amorphous In-Ga-Zn oxide (In:Ga:Zn = 1:1:2), Zn atom (neighbours O at 1.88, 2.06 and 2.07 Å; H at 1.61 Å; nearest metal Zn at 2.76 Å; 1.61 Å from the defect) at an O vacancy holding two H (charge 0; as two H on metals; the missing O was bonded to 1 In, 1 Ga and 2 Zn; nearest metals In at 2.1 Å, Zn at 2.1 Å, Zn at 2.1 Å, Ga at 2.5 Å and Zn at 3.4 Å) by LAK on r²SCAN geometries (remark: such values missed their lab check; a learned potential made the glass) → zinc-67 quadrupolar coupling C_Q 24.7 MHz, EFG tensor asymmetry 0.85
hydroxylated (110) face of rutile SnO2 with 4.7 terminal OH and 4.7 bridging OH per nm², reaction O-H* + InMe3 → O-InMe2* + CH4 (first ligand exchange), cell cross-section 1.29 nm² parallel to the surface by HSE06-D3(BJ)//r²SCAN+rVV10 (remark: not checked against measurements; other bonds change too; sensitive to the slab's thickness) → reaction energy ΔE, separated reactants → separated products -2.19 eV, reaction energy ΔE, separated reactants → adsorbed products (before desorption) -2.38 eV, energy cost of desorbing the gaseous product from the surface 0.20 eV
zinc-blende gallium antimonide, gallium–antimony divacancy, energetically preferred configuration in each charge state by HSE06 (remark: a charge isn't stable at this strain; not checked against measurements) → charge transition level ε(0/-2) relative to the VBM at +2% biaxial strain in the (001) plane, most favorable defect orientation 0.407 eV
amorphous In-Ga-Zn-O (In:Ga:Zn = 2:1:2), Zn atom (bonded to 4 O at 1.91 to 2.02 Å) (the 3rd highest in coupling of 3 such), quenched sample no. 6, free of defects by HSE06 on r²SCAN geometries (remark: such values missed their lab check; a learned potential made the glass) → zinc-67 quadrupolar coupling C_Q -19.7 MHz
self-supporting (100)-cut sheet of tetragonal anatase (I41/amd) TiO2 made up of 8 layers of cations, 2×1 surface cell, 72 Å², top and bottom faces each with 2 substitutions of 2 Cl for one O by r²SCAN+rVV10 (remark: not checked against measurements) → mean QTAIM charge of the cations in cation plane 1 from the surface (top and bottom averaged) 2.27 e, mean QTAIM charge of the cations in cation plane 2 from the surface (top and bottom averaged) 2.32 e, mean QTAIM charge of the cations in cation plane 3 from the surface (top and bottom averaged) 2.35 e, mean QTAIM charge of the cations in cation plane 4 from the surface (top and bottom averaged) 2.36 e
Ru(C2H5)Cl(CO)3(ads) on RuAl(110) with Al/Ru termination by RPBE//rev-vdW-DF2 (remark: the same calculation in rev-vdW-DF2 missed its lab check; a ligand is bound by another atom than usual) → formation energy relative to Ru(s), CH4(g), H2O(g), HCl(g) and H2(g) 5.49 eV
the reaction CH3OH* → CH3* + OH* on Al-terminated D023-ZrAl3(110) by r²SCAN+rVV10//rev-vdW-DF2 (remark: not checked against measurements) → reaction energy at infinite separation of the adsorbed species -1.89 eV
Ge(100)-(2×1), with one SH and one H on each dimer, and every SH on the same side of the row, band of the S-H stretch of weakly hydrogen-bonded SH bonded to Ge (3 modes per cell), 1.3 nm² cell by PBEsol → intensity-weighted ⟨ν̃_harm⟩ 2457 cm⁻¹
amorphous In-Ga-Zn-O (In:Ga:Zn = 4:1:1), In atom (bonded to 5 O; 3.14 Å from the defect) at an O vacancy (charge 0; the missing O was bonded to 3 In; nearest metals In at 1.7 Å, In at 2.1 Å, In at 2.5 Å, In at 3.1 Å and In at 3.1 Å) by r²SCAN (remark: such values missed their lab check, which had only other elements; a learned potential made the glass; it may ionize in a larger cell) → ¹¹⁵In quadrupolar coupling constant C_Q -278 MHz, EFG tensor asymmetry 0.87
bare Cu(100), ordered monolayer of the thiol C6HF5S (R-SH → RS* + ½ H2, R = pentafluorophenyl), 3.94 molecules per nm², 2 per cell by BEEF-vdW on rev-vdW-DF2 geometries (remark: this kind of calculation missed its lab check; without the metal adatoms that real thiolates bind; such changes were mostly too negative) → overlayer-induced change in work function ΔW 0.60 eV
oxygen vacancy near the a-Al2O3/a-SiO2 interface, 5.2 Å into the amorphous Al2O3 from interface 1, total charge 0, reaction: among the atoms of the O vacancy + H2, a step that breaks Al-O, Al-H, Al-H, Al-O, Al-H and Al-O and forms Al-O, Al-O, Al-O and Al-H by RPBE (remark: one path at one site in one model; the products have a lower arrangement; the end differs between HSE06 and r2SCAN; not checked against measurements) → reaction energy 0.78 eV
transition state of the gas-phase reaction CoCp(CO)2 + Si(OCH3)(OSiH3)3 → Co(CH3O)(CO)2 + Si(OSiH3)3(cyclo[CHCHCHCHCH]), triplet path, step 2 of 2; second reactant: a molecular model of a methoxy group; surface modeled: silica by ωB97X-D3(BJ) → Si–C distance (bond formed in the reaction) 1.89 Å, Mayer bond order of the Si–C bond formed in the reaction 0.96
cubic diamond (carbon), complex of a substitutional S impurity and a C self-interstitial, charge +2, C1 symmetry, local vibrational mode: the highest of 3 found about its light atoms, mainly a stretch of C-C by r²SCAN → wave number within the harmonic approximation 1853 cm⁻¹, harmonic frequency with ¹³C substituted for ¹²C at the defect C atom 1817 cm⁻¹, ω_harm (¹²C → ¹³C at one C 1.30 Å from defect C) 1820 cm⁻¹
cyclo[C(CHCH3)CHCHCHCH] adsorbed on Co/Si-terminated CoSi2(110) by optB88-vdW//rev-vdW-DF2 (remark: the same calculation in rev-vdW-DF2 missed its lab check on binding energies) → G_ads (harmonic), 10 Pa, 200 °C -0.59 eV, G_ads (harmonic), 10 Pa, 300 °C -0.26 eV, G_ads (harmonic), 10 Pa, 400 °C 0.06 eV
gaseous TiCl3(Me-amd), name: trichloro(N,N'-dimethylacetamidinato)titanium by ωB97M-V//ωB97X-D3(BJ) → cation energy change on optimisation from the neutral molecule's geometry -0.53 eV, energy of the optimised anion relative to the vertically formed anion -0.54 eV
non-crystalline In2O3, O atom (neighbours In at 2.01 Å (which has 5 O), In at 2.08 Å (5 O), In at 2.09 Å (5 O); 2.44 Å from the defect) at an O vacancy (charge +2; the missing O was bonded to 3 In; nearest metals In at 2.1 Å, In at 2.2 Å, In at 2.4 Å, In at 2.8 Å and In at 3.3 Å) by r²SCAN (remark: such values missed their lab check; a learned potential made the glass) → electric quadrupole coupling constant C_Q of the O-17 nucleus 6.53 MHz, EFG tensor asymmetry 0.34
HfO2:La (Pca2₁, 6.25% cation-site substitution, 1.56% of O sites vacant for charge balance), uniform switching through the tetragonal structure, (001) film, ε_biax = -3%, one quasirandom Hf30La2O63 cell by r²SCAN+rVV10 (remark: not checked against measurements; the tetragonal structure is distorted) → ferroelectric switching barrier 86.6 meV per formula unit, energy of the switched state referenced to the as-built state, dopants staying on the same sites 59.8 meV per formula unit, spontaneous polarisation along c, taken as half the switched charge 56.1 μC/cm2
transition state of the gas-phase ligand exchange TaCp(CO)4 + AlH3 → TaH(CO)4 + AlH2Cp, singlet channel, step 1 out of 2 by ωB97X-D3(BJ) → Al–C distance (bond formed in the reaction) 2.28 Å, Mayer bond order of the Al–C bond formed in the reaction 0.49
reaction cod* → cyclo[CCH2CH2CHCHCH2CH2CH]* + H* on Rh(100), cod: 1,5-cyclooctadiene by r²SCAN+rVV10//rev-vdW-DF2 (remark: the same calculation in rev-vdW-DF2 missed its lab check) → Ea from the adsorbed reactant 0.25 eV, Ea,app (from the gas-phase reactant) -2.56 eV
polar orthorhombic (Pca21) HfO2 with La on 3.12% of the cation sites and P on 3.12% of the cation sites, stress-free, one quasi-random Hf30LaPO64 cell, single domain, axis 1 the long one and 3 along the polarization as counted from fluorite by HSE06 (remark: not checked against measurements) → elastic constant C11 314 GPa, elastic constant C22 369 GPa, elastic constant C33 369 GPa, elastic constant C23 133 GPa, elastic constant C13 99 GPa, elastic constant C12 120 GPa
m-hafnium oxide, complex of a C dopant on an O site and a La dopant on a Hf site, 4-fold Hf-coordinated O site, mean distance 2.20 Å, total magnetic moment 1 μB for q = -2 and 0 μB for q = -3, metastable configuration for q = -3 by r²SCAN (remark: the pair isn't bound at some charges; the host also self-traps holes; such energies were too low in their lab check) → vertical emission energy for radiative capture of a hole by the defect in charge state -3 2.31 eV, E_abs for hole photoemission to the valence band from q = -2 (vertical) 4.09 eV
tantalum nitride (TaN) (P-62m), bound Ar–vacancy pair, with the vacancy on the Ta site,, minimum-energy site among the crystallographically distinct Ta positions by PBEsol on rescaled r²SCAN geometries (remark: not checked against measurements; the small cell strains the interstitial, raising its energy; includes the vacancy's move to another kind of site) → log₁₀ cv for 50% Ar trapping at 100 °C (cv in vacancies per host atom) -99.0, log₁₀ cv for 50% Ar trapping at 400 °C (cv in vacancies per host atom) -55.2, log₁₀ cv for 50% Ar trapping at 800 °C (cv in vacancies per host atom) -35.0
reaction Ir(MeCp)(chd)* → Ir(cyclo[C(CH2)CHCHCHCH])(chd)* + H* on Ir(211) precovered with 7.7 NH per nm², 1.82 nm² cell, chd: 1,3-cyclohexadiene by optB88-vdW//rev-vdW-DF2 (remark: the same calculation in rev-vdW-DF2 missed its lab check on clean surfaces' barriers) → Ea,app (from the gas-phase reactant) -0.76 eV
uncovered (111) face of aluminum, C atom (in C12H10Co2O6; bonded to O and Co; one of 4 alike) of reacted dicobalt hexacarbonyl tert-butylacetylene (rearranged), coverage = 0.91/nm2 by PBEsol ΔSCF on r²SCAN+rVV10 geometries (remark: not checked against measurements; other products may be lower) → core-level C 1s binding-energy shift (relative to C bonded to O and Co in gaseous CCTBA, a mean over 6 such atoms, after adding the adsorbate-free surface's work function) -2.62 eV